We ran HSE06 ΔSCF on r2SCAN geometries on a random atom in InGaZnO₄ in the amorphous phase (defect-free) (remark: not checked against measurements; a learned potential made the glass) and found that its core-level O 1s binding-energy shift (relative to its element's mean in the defect-free film, mean over the 3 sites where it's bonded to 2 In and 2 Zn) is -0.39 eV, its core-level O 1s binding-energy shift (relative to its element's mean in the defect-free film, mean over the 3 sites where it's bonded to 3 In and 1 Ga) is 0.00 eV, its core-level O 1s binding-energy shift (relative to its element's mean in the defect-free film, mean over the 5 sites where it's bonded to 3 In and 1 Zn) is -0.11 eV, its core-level O 1s binding-energy shift (relative to its element's mean in the defect-free film, mean over the 5 sites where it's bonded to 1 In and 2 Ga) is 0.32 eV, its core-level O 1s binding-energy shift (relative to its element's mean in the defect-free film, mean over the 3 sites where it's bonded to 1 In, 2 Ga and 1 Zn) is 0.43 eV and its core-level O 1s binding-energy shift (relative to its element's mean in the defect-free film, mean over the 11 sites where it's bonded to 1 In, 1 Ga and 1 Zn) is -0.22 eV.
We ran HSE06 ΔSCF on r2SCAN+rVV10 geometries on an O atom (in C6H19AlHfN3O2; bonded to H and Al; accepting an H bond from O) of the adsorbed product of the step Al-O-H* + Hf(NMe2)4 → Al-O-Hf(NMe2)3* + HNMe2 (earlier: AlMe3 monomer binds at O-H and loses Me as CH4, then H2O replaces the grafted group's Me with OH, releasing CH4 (twice)) on (101) face of alpha-cristobalite SiO₂ carrying 4.9 hydroxyls per square nanometre as single silanols (coverage 0.61 per nm²) (remark: not checked against measurements; the product may have lower forms) and found that its core-level O 1s binding-energy shift (relative to O bonded to 2 H in gaseous H2O) is -2.01 eV.